HSE06 hybrid DFT run on Ba2Ga3Si (P6/mmm) finished: density of states within about 0.4 eV of the Fermi level = 0.363 states/eV per atom
r2SCAN meta-GGA run on Mo8CuAg (P-1) finished: density of states within about 0.4 eV of the Fermi level = 0.851 states/eV per atom, highest zone-centre vibration of the computed cell = 241.2 cm⁻¹, energy of mixing from Mo4Ag and Mo4Cu in the I4/m structure = 11.55 meV/atom
DFT-LDA run on Sc2BiGaO (P4/mmm) finished: density of states within about 0.4 eV of the Fermi level = 0.678 states/eV per atom, highest zone-centre vibration of the computed cell = 491.7 cm⁻¹
OFR2 run on Ta4NiIr7 (C2/m), +1% (001) biaxial strain finished: density of states within about 0.4 eV of the Fermi level = 0.586 states/eV per atom
DFT (PBEsol) run on Pd9AlIn2 (Immm), +2.4% biaxial strain in the (001) plane finished: density of states within about 0.4 eV of the Fermi level = 0.597 states/eV per atom, energy relative to the unstrained cell = 8.684 meV/atom, mean in-plane stress, positive in tension = 3.483 GPa
DFT (PBEsol) run on TaV2Ir3Rh3Zn3 (Imm2) finished: density of states within about 0.4 eV of the Fermi level = 0.551 states/eV per atom, shear modulus (Hill average) = 98.31 GPa, Young's modulus (Hill average) = 261.4 GPa, highest zone-centre vibration of the computed cell = 238.9 cm⁻¹, energy of mixing from TaIrRhZn and VIrRhZn in the I-4m2 structure = 2.563 meV/atom, Poisson's ratio (Hill average) = 0.330
DFT (PBEsol) run on AgCuZn2 (Pmmn), on the lattice of PdCuZn2 finished: density of states within about 0.4 eV of the Fermi level = 0.264 states/eV per atom
HSE06 hybrid DFT run on Ta2Nb3VN6 (P-6m2) finished: density of states within about 0.4 eV of the Fermi level = 0.183 states/eV per atom
HSE06 hybrid DFT run on Ba2MgInAu4Zn4 (C2/m) finished: density of states within about 0.4 eV of the Fermi level = 0.369 states/eV per atom
revTPSS run on CrRh2Sn (I4/mmm) finished: density of states within about 0.4 eV of the Fermi level = 0.533 states/eV per atom, largest spin moment on one atom = 2.873 μB
DFT-LDA run on NiAs-type CoS finished: density of states within about 0.4 eV of the Fermi level = 0.857 states/eV per atom
r²SCAN+SOC run on Hg3Ga3Sb2AsTe3 (Cm) finished: density of states within about 0.4 eV of the Fermi level = 0.041 states/eV per atom